DFT results

beta-Si3N4 (P63/m), (0001) surface, 7.3 Å film / DFT-PBE / electron affinity 3.88 eV [lab value: Si3N4 (amorphous): electron affinity 2.1 eV]
CdMg₅O₆ (C2/m), (100) surface plane, film 4.6 angstroms in thickness / DFT-PBE / electron affinity 3.78 eV
Al₂S₃ (R-3c), (10-11) surface plane, film 5.0 angstroms in thickness / r2SCAN+D4 / electron affinity 4.11 eV
α-quartz O₂Si (P3₁21), (0001) surface plane, film 7.4 angstroms in thickness / BLYP / electron affinity 4.87 eV [lab value: O2Si (amorphous): electron affinity 0.9 eV (298 K)]
MoSeTe (P6₃mc), ultrathin sheet, 2-layer / rev-vdW-DF2 (remark: doubtful) / electron affinity 4.96 eV
SnBiSbTe4 (R3m), sheet, 2 layers / HSEsol (remark: doubtful) / electron affinity 4.48 eV
GeLi₂O₃ (Cmc2₁), (100) surface plane, film 4.8 angstroms in thickness / HSE06@PBE / electron affinity 1.93 eV
shcherbinaite (O₅V₂), (010) surface plane, film 5.8 angstroms in thickness / DFT-PBE / electron affinity 5.04 eV [lab value: O5V2 (Pmmn): electron affinity 6.46 eV]
Mo₂S₃Se (P2₁/m), ultrathin sheet, number of layers: 1 / DFT-r2SCAN (remark: doubtful) / electron affinity 4.43 eV
β-NaS (P6₃/mmc), (11-20) surface plane, film 4.5 angstroms in thickness / DFT-PBEsol / electron affinity 1.99 eV
YScN2, (110) film, about 10 Å thick ({100} on the underlying cubic axes), with Al for the outermost Y / DFT (LDA) / electron affinity 4.64 eV
S₃SeSn₂ (Cm), ultrathin sheet, number of layers: 1 / DFT (LDA) (remark: doubtful) / electron affinity 5.35 eV
AlCaF₆Li (P312), (11-20) surface plane, film 10.0 angstroms in thickness / DFT (LDA) / electron affinity 2.66 eV
Ag₂BaS₄Sn (I222), (010) surface plane, film 10.7 angstroms in thickness / HSEsol / electron affinity 3.89 eV
Ge₃SSeTe (Cm), (010) surface plane, film 6.0 angstroms in thickness / HSE06@PBE / electron affinity 4.26 eV
SnGe2Te3 (Cm), (010) surface, 8.6 Å film / DFT-r2SCAN / electron affinity 4.08 eV